## Y5Cu4Ga [P4/mmm], Ge substituting for Ga, 1 in 4
r²SCAN results
cell parameter a: 3.479 Å
c-axis length: 17.48 Å
avg. dopant–NN distance (8 neighbors): 3.062 Å
per-atom volume change ΔV/V_0: -0.071 %